We ran HSE06 hybrid DFT on F on O's site next to Ta on Hf's site in HfZrO4 (space group Pc) (polar orthorhombic phase, Hf and Zr in alternate (001) planes, charge -1, spin 1/2, on the O site with 2 Hf and 2 Zr at a mean 2.19 Å, about C1 symmetry, nucleus: Zr with 7 O at 2.04 to 2.31 Å, 3.17 Å from the atom with the most spin) (remark: hardly checked against measurements for such a metal; this charge is never the stable one; the isotropic part is numerically unsure by about 3 MHz; the isotropic part lacks core polarization) and found that its isotropic ⁹¹Zr hyperfine coupling a is 16.4 MHz.

We ran r2SCAN on HSE06 geometries on F substituting for O adjacent to N substituting for O in zircon (ZrSiO₄) (charge +1, spin 1/2, about Cs symmetry, nucleus: Zr with 6 O at 2.05 to 2.25 Å, 1 N at 2.30 Å and 1 F at 2.34 Å, 2.3 Å from the atom with the most spin) (remark: the isotropic part is numerically unsure by about 3 MHz; the isotropic part lacks core polarization; in a test radical the isotropic part was over 25% off the all-electron value) and found that its isotropic ⁹¹Zr hyperfine coupling a is 8.96 MHz.

We ran DD-PBE0 on HSE06 geometries on Cl substituting for O adjacent to F substituting for O in monoclinic zirconia (space group P2₁/c, monoclinic) (charge -1, spin 1/2, on the O site with 3 Zr at a mean 2.09 Å and the O site with 3 Zr at a mean 2.09 Å, about C1 symmetry, nucleus: Zr with 7 O at 2.06 to 2.29 Å, 3.26 Å from the atom with the most spin) (remark: hardly checked against measurements for such a metal; this charge is never the stable one; much of the isotropic part may be the PAW potential's error; the isotropic part is numerically unsure by about 3 MHz; the orbital term is left out, and may be large; the isotropic part lacks core polarization) and found that its isotropic ⁹¹Zr hyperfine coupling a is 17.8 MHz.

We ran r2SCAN on HSE06 geometries on Ge on Al's site next to Zr on Al's site in wurtzite AlN (space group P63mc) (charge -1, spin 1/2, about Cs symmetry, nucleus: Zr with 4 N at 2.01 to 2.28 Å and 1 Ge at 2.60 Å, part of the defect and with the most spin) (remark: hardly checked against measurements for such a metal; much of the isotropic part may be the PAW potential's error; the isotropic part is numerically unsure by about 3 MHz; the orbital term is left out, and may be large; the isotropic part lacks core polarization; in a test radical the isotropic part was over 25% off the all-electron value) and found that its isotropic ⁹¹Zr hyperfine coupling a is 33.7 MHz.